Within HSE06 on r2SCAN geometries, an In atom (bonded to 5 O at 2.10 to 2.17 Å) in amorphous InGaZnO4 (defect-free, quenched sample 6) (remark: such values missed their lab check, which had only other elements; a learned potential made the glass; the sign means little, as η is near 1) is found to have a quadrupole coupling C_Q of ¹¹⁵In of -117 MHz.